{"compound": "gas-phase dissociative ionization e⁻ + MgPh2 → MgPh + Ph⁺ + 2 e⁻", "method": "r2SCAN-D4//ωB97X-D3(BJ)", "remark": "not checked against measurements", "thermochemical threshold energy at 0 K [eV]": 10.99}
{"compound": "interstitial boron near the interface between amorphous Al2O3 and the underlying amorphous InGaZn4O7", "system": "amorphous InGaZn4O7 layer, 1.2 Å away from interface 1, bonded to 3 oxygen atom(s) when the charge is +3 and 3 when it is +1", "method": "hybrid DFT (HSE06)", "remark": "one site in one model", "net spin moment (charge state +1) [μB]": 0.00, "length of the B atom's shortest bond, to O (charge state +1) [Å]": 1.354, "intrinsic atomic orbital (IAO) charge of the B atom (charge state +1) [e]": 0.53}
{"compound": "wurtzite AlN", "space_group": "P63mc", "system": "Sb on N's site, charge +3, spin 3/2, about C3v symmetry, nucleus: N with 4 Al at 1.82 to 1.91 Å, 3.42 Å from the atom with the most spin, mean of 3 alike", "method": "PBEsol on HSE06 geometries", "remark": "the ground state is unsure", "isotropic ¹⁴N hyperfine coupling a [MHz]": 1.63, "axial ¹⁴N hyperfine coupling b (A∥ = a + 2b) [MHz]": 0.99, "quadrupole coupling eQVzz/h of ¹⁴N [MHz]": 0.24, "net spin on the atom (in its Voronoi cell) [electrons]": 0.057}
{"compound": "S-modified Mo(110) (4.8 S nm⁻² added to the bare surface)", "system": "recoil ejection of MoS from the surface, outward-normal kick to the whole MoS group incl. shared ligands, 10 Mo-Mo, 1 Mo-S and 2 S-Mo bonds to the surface, Mo 1.74 Å below the highest atom, 0.84 nm² cell, 0 K, single trajectory at 11.47 eV recoil", "method": "r2SCAN molecular dynamics", "force pulling the MoS back (at 13.99 fs) [eV/Å]": 4.48, "force pulling the MoS back (at 27.81 fs) [eV/Å]": 3.68, "force pulling the MoS back (at 42.6 fs) [eV/Å]": 3.14, "force pulling the MoS back (at 59.45 fs) [eV/Å]": 2.47, "force pulling the MoS back (at 79.73 fs) [eV/Å]": 2.29, "force pulling the MoS back (at 105.84 fs) [eV/Å]": 1.92}
{"compound": "the gas-phase dissociation Ni(CO)2(NCMe)⁻ → Ni(CO)(NCMe)⁻ (rearranged) + CO", "system": "NCMe: acetonitrile", "method": "ωB97M-V//ωB97X-D3(BJ)", "remark": "not checked against measurements; the double hybrid and the other functionals disagree; the ion may have a lower form", "dissociation energy at 0 K [eV]": 0.90}
{"compound": "orthorhombic Pca2_1 ZrO2 with Y and Si on 12.5% and 6.25% of the cation sites and compensating V_O on 3.12% of the O sites", "system": "stress-free, one Zr26Y4Si2O62 SQS, monodomain, 1 = long axis, 3 = polarization direction with fluorite as the nonpolar reference", "method": "DFT-PBEsol", "remark": "not checked against measurements", "piezoelectric constant e33 [C/m²]": -0.61, "piezoelectric constant e31 [C/m²]": 0.61, "piezoelectric constant e32 [C/m²]": -0.80, "piezoelectric constant e15 [C/m²]": 0.18, "piezoelectric constant e24 [C/m²]": 0.92}
{"compound": "ordered Hf0.5Zr0.5O2", "space_group": "Pc", "system": "Mn-on-Hf substitution, polar orthorhombic phase, Hf and Zr in alternate (001) planes, charge 0, spin 3/2, about C1 symmetry, nucleus: Mn with 6 O at 1.85 to 2.06 Å, part of the defect and with the most spin", "method": "r2SCAN on HSE06 geometries", "remark": "transition-metal guests' couplings missed their lab check; the orbital term is left out, and may be large", "isotropic ⁵⁵Mn hyperfine coupling a [MHz]": -109, "axial ⁵⁵Mn hyperfine coupling b (A∥ = a + 2b) [MHz]": 5.67}
{"compound": "amorphous Ga-Zn oxide (Ga:Zn = 2:1)", "system": "Zn atom (bonded to 4 O; 2.78 Å from the defect) at interstitial H (charge -1; as a hydroxyl; nearest metals Ga at 2.3 Å, Zn at 2.5 Å, Ga at 2.7 Å, Zn at 2.8 Å and Ga at 2.9 Å)", "method": "DFT (r2SCAN)", "remark": "such values missed their lab check; a learned potential made the glass; metals trap two of the electrons", "quadrupole coupling C_Q of ⁶⁷Zn [MHz]": 30.7, "field-gradient asymmetry η": 0.64}
{"compound": "β-Si3N4(0001) terminated with 6.0 NH2 and 6.0 NH groups per nm²", "system": "reaction Ta-N-H* + Ti(NMe2)4 → Ta-N-Ti(NMe2)3* + HNMe2 (next cycle's ligand exchange; following N-H* + TaCl5 → N-TaCl4* + HCl and then N-TaCl4* + NH3 → N-TaCl3(NH2)* + HCl and then N-TaCl3(NH2)* + NH3 → N-TaCl2(NH2)2* + HCl and then N-TaCl2(NH2)2* + NH3 → N-TaCl(NH2)3* + HCl and then N-TaCl(NH2)3* + NH3 → N-Ta(NH2)4* + HCl; the grafted Ta is bonded to one NH of the surface), cell area 1.50 nm²", "method": "HSE06-D3(BJ)//r2SCAN+rVV10", "remark": "other bonds change too", "calculated gap of the thin slab with its surface states (at the transition state) [eV]": 3.53}
{"compound": "OH-terminated MgO(111) (initial bridging hydroxyl density 13.1 nm⁻²) with HCl adsorbed at a coverage of 6.6 nm⁻²", "system": "removal of one surface atom as MgCl2(g), 0.92 nm² supercell", "method": "RPBE//r2SCAN+rVV10", "remark": "not checked against measurements; a rebuilt layer, which a real surface needn't reach; an upper bound", "removal energy (at the easiest site found, with any ligands taken from the surface) [eV]": 1.71}
{"compound": "hafnon (hafnium silicate)", "system": "Si-on-Hf antisite neighboring a B-on-Si substitution, charge 0, spin 1/2, about C1 symmetry, nucleus: B with 3 O at 1.38 to 1.39 Å, part of the defect, 3.07 Å from the atom with the most spin", "method": "r2SCAN on HSE06 geometries", "remark": "a lower, rearranged state exists", "quadrupole coupling eQVzz/h of ¹¹B [MHz]": 3.43, "net spin on the atom (in its Voronoi cell) [electrons]": 0.000}
{"compound": "m-hafnium oxide", "system": "Sc-on-Hf substitution neighboring a C-on-O substitution, charge 0, spin 1/2, on the O site with 3 Hf at a mean 2.08 Å, about C1 symmetry, nucleus: O with 4 Hf at 2.11 to 2.27 Å, 2.55 Å from the atom with the most spin", "method": "PBEsol on HSE06 geometries", "isotropic ¹⁷O hyperfine coupling a [MHz]": -10.2, "axial ¹⁷O hyperfine coupling b (A∥ = a + 2b) [MHz]": -4.29, "net spin on the atom (in its Voronoi cell) [electrons]": 0.032}